Simulation summary

compound  system  functional  remark  change in adsorption energy from the clean surface (positive if weaker) [eV]
MoI on O-precovered Mo(110) (8.0 O/nm²)  1.12 nm² of surface per periodic cell  r²SCAN+rVV10//rev-vdW-DF2  the same calculation in rev-vdW-DF2 missed its lab check on clean surfaces; the layer rearranges into a higher form than its reference, and a lower one may exist; an adsorbed state may be short-lived  1.01
RuO4 adsorbed on Ru(0001) with a precoverage of 5.9 CO nm⁻²  1.02 nm² of surface per periodic cell  rev-vdW-DF2  this method missed its lab check on clean surfaces; a pose with a barely broken bond is lower; an adsorbed state may be short-lived; it may split as it lands; a ligand has nearly left the adsorbed molecule; it binds differently on the clean surface  1.96